DFT results

amorphous-phase InGaZnO4, O atom (of a hydroxyl; neighbours In at 2.13 Å (which has 5 O), In at 2.19 Å (6 O); H at 0.979 Å; 0.98 Å from the defect) at interstitial H (charge +1; as a hydroxyl; nearest metals Zn at 2.3 Å, In at 2.5 Å, In at 2.6 Å, Ga at 2.8 Å and Zn at 3.0 Å), broadening width 1 eV, energies corrected to reproduce the experimental peak in ZnO
functional: r2SCAN with a full core hole
remark: not checked against measurements; a learned potential made the glass
σ_peak (O K-edge absorption, 1st of 2 peaks): 1.31 Mb
maximum cross-section σ_max of O K-edge absorption peak 2 of 2: 0.86 Mb

a 4-atom Cu cluster on α-cristobalite SiO2(101) with 4.9 Si-H per nm², lowest heaped or upright form
functional: r2SCAN+rVV10
minimum Cu-Cu interatomic distance in the cluster: 2.22 Å
shortest adsorbate–H(surface) distance: 1.65 Å
q_B(cluster): 0.03 e
net spin magnetisation of the cluster by Hirshfeld partitioning: 0.0 Bohr magnetons
adhesion energy from a single-point free-cluster reference at the supported geometry (positive if bound): 1.40 eV